First-principles data

We ran HSE06 on r2SCAN geometries on an O atom (bonded to 1 Ga and 3 Zn; 2.98 Å from the defect) at an O vacancy holding two H (charge 0; as two H on metals; the missing O was bonded to 3 In and 1 Zn; nearest metals Zn at 1.9 Å, In at 2.2 Å, In at 2.2 Å, In at 2.3 Å and Zn at 3.0 Å) in amorphous form of InGaZnO4 (remark: such values missed their lab check; a learned potential made the glass; the sign means little, as η is near 1) and found that its ¹⁷O QCC (C_Q) is -2.09 MHz.
When an O atom (bonded to 2 Ga and 1 Zn; 3.89 Å from the defect) at interstitial H (charge -1; as H on metal; nearest metals Ga at 1.6 Å, Zn at 2.4 Å, Ga at 3.0 Å, Ga at 3.2 Å and Zn at 3.3 Å) in amorphous ternary oxide containing gallium and zinc in a mole ratio of 1 to 1 is calculated with LAK on r2SCAN geometries (remark: such values missed their lab check; a learned potential made the glass; usually not the lowest form at this charge), the ¹⁷O QCC (C_Q) is 3.90 MHz.